In2PSb [Ima2, orthorhombic], (010) facet, thickness t = 11.0 Å | DFT (PBEsol) | γ_surf: 0.45 J/m^2
Tl2ZnSiTe4 [I-42m, tetragonal], (100) facet, thickness t = 8.3 Å | DFT-LDA | E_vac − E_VBM: 5.47 eV
Nb2Mn3Pt [R-3m, rhombohedral], neutral Mn antisite on the Nb site, 24-site supercell, all Δμ = 0 relative to the elemental phases | HSE06 hybrid DFT (remark: doubtful: it includes the strain energy of another functional's geometry) | formation energy E_f: -10.65 eV
Pb3SnS4 [P21/m, monoclinic], substitutional Li impurity at the Pb site (site 2 of 3), sublattice concentration 1/12 | HSE06 hybrid DFT | theoretical width of the largest electronic gap close to E_F: 0.430 eV | theoretical HOMO-LUMO energy gap ΔE_HL: 0.000 eV
delta-Al3Ni2, substitutional Mo impurity at the Al site (6-fold site), sublattice concentration 1/18 | SevenNet-l3i5 (machine-learned potential) | ΔE_sub: 2.05 eV
Bi4S5Se [C2/m, monoclinic] | DFT (PBEsol) | formation energy per atom: -0.31 eV per atom
Ti4CrN5 [I4/mmm, tetragonal] | HISS (remark: not the ground state) | theoretical band gap: 0.00 eV
K2Te3 [Pnma, orthorhombic], substitutional Bi impurity at the Te site (6-fold site), sublattice concentration 1/24 | r²SCAN+D3(BJ) | net spin magnetization integrated over the cell: 1 μB | maximum local spin moment: 0.330 μB
Rb2NaHgF6 [I4/m, tetragonal], substitutional Cs impurity at the Rb site, with 10% cesium | HSE06 hybrid DFT (remark: doubtful: the average over energy may be far from the value at the Fermi level itself, and can even change the other way) | DOS near E_F (about ±0.4 eV): 0.279 states/eV per atom
K2AgCoH6 [P-3m1, trigonal], neutral H-site vacancy, 30-atom simulation cell | HSE06 hybrid DFT | theoretical width of the largest electronic gap close to E_F: 2.150 eV | theoretical HOMO-LUMO energy gap ΔE_HL: 2.150 eV | net spin magnetization integrated over the cell: 1 μB | maximum local spin moment: 0.692 μB
YHBrI [P-3m1, trigonal], 2D sheet, number of layers: 2 | HSE06+D3 | CBM effective mass: 1.26 m_0
V3Au2 [I4/mmm, tetragonal], (110) facet, thickness t = 6.5 Å | HSE06 hybrid DFT | electron work function: 4.63 eV
KHI2 [I4/mcm, tetragonal] | DFT (PBEsol) | V/N: 33.4 A^3/atom
Ag2FeSnSe4 [Pmn21, orthorhombic] | PET-OMat-S (machine-learned potential) (remark: not the ground state) | Hill-averaged shear modulus G_H: 12.80 GPa | Young's modulus (Voigt–Reuss–Hill average): 35.07 GPa | polycrystalline Poisson's ratio ν (Hill average): 0.370 | longitudinal wave speed c_L in a polycrystal: 3.371 km/s | transverse wave speed c_T in a polycrystalline solid: 1.533 km/s | elastic-constant Debye temperature T_D: 171.7 K
Mo2BC [Cmcm, orthorhombic], substitutional P impurity at the C site, sublattice concentration 1/8 | r²SCAN+rVV10 | DOS near E_F (about ±0.4 eV): 0.368 states/eV per atom
La2SbO2 [I4/mmm] | OFR2 (remark: doubtful: it includes the strain energy of another functional's geometry) | formation energy per atom: -2.84 eV per atom
Sb2Se2S [Cm, monoclinic] | MACE-MPA-0+D3(BJ) (machine-learned potential) | V/N: 25.2 A^3/atom
Mg2Zn3Al2 [C2/m, monoclinic], (100) facet, thickness t = 9.1 Å | PBEsol+D3(BJ) | DOS near E_F (about ±0.2 eV): 0.300 states/eV per atom
Mo3Co2NiSi3 [P3m1, trigonal], (11-20) facet, thickness t = 3.8 Å | DFT (PBEsol) | DOS near E_F (about ±0.2 eV): 0.855 states/eV per atom | spin polarisation in the vicinity of the Fermi level: -3.65 % | maximum local spin moment: 0.921 μB
Ti2InN [R-3m, rhombohedral], (11-20) facet, thickness t = 6.1 Å | HSE06 hybrid DFT | theoretical band gap: 0.00 eV; vs experiment: bulk Ti2InN (Cr2AlC type, P63/mmc): band gap = 0 eV (a metal, no gap)
Fe3CuSb4Te4 [Pm, monoclinic] | HSE06 hybrid DFT (remark: not the ground state; doubtful) | formation energy per atom: -0.03 eV per atom
Na2CrO4 [I-42m, tetragonal], (100) facet, thickness t = 13.8 Å | HSE12s | theoretical smallest direct gap: 4.564 eV
Hf2FeIn [P4/mmm, tetragonal], (110) facet, thickness t = 6.4 Å | r2SCAN meta-GGA | mean nearest-neighbour distance: 2.707 Å | geometric slab thickness excluding atomic radii: 4.483 Å | minimum interatomic distance: 2.518 Å
Ag4In [R-3m], (0001) surface, 11.7 Å film | HSE12s | theoretical band gap: 0.00 eV
YPtAg2 [I4/mmm, tetragonal], (100) facet, thickness t = 4.0 Å | r²SCAN+SOC | theoretical band gap: 0.00 eV
NbMo3S2Se6 [P3m1, trigonal], neutral S-site vacancy (site 1 of 2), 36-site supercell, all Δμ = 0 relative to the elemental phases | HSE06 hybrid DFT (remark: doubtful: it includes the strain energy of another functional's geometry) | formation energy E_f: 3.34 eV
CaFe2SiP [I4mm, tetragonal], (100) facet, thickness t = 5.8 Å | DFT (PBEsol) | γ_surf: 2.06 J/m^2
Ru3Co2RhAl6 [Cmmm, orthorhombic] | SG4 | V/N: 12.6 A^3/atom
W2Ru3Ir3 [Pm, monoclinic], neutral Ir-site vacancy (site 2 of 3), 32-site supercell, all Δμ = 0 relative to the elemental phases | r2SCAN meta-GGA | formation energy E_f: 3.66 eV
SrCa3Rh [P-1, triclinic], neutral Rh-site vacancy, 30-site supercell, all Δμ = 0 relative to the elemental phases | r2SCAN meta-GGA | formation energy E_f: 1.41 eV
Sr2Pd4Sn3As [P-4m2, tetragonal], substitutional Ni impurity at the Pd site (site 3 of 3), sublattice concentration 1/16 | DFT (PBEsol) | DOS near E_F (about ±0.4 eV): 0.493 states/eV per atom
Y3PSb2 [C2/m] | BEEF-vdW | DOS near E_F (about ±0.4 eV): 0.179 states/eV per atom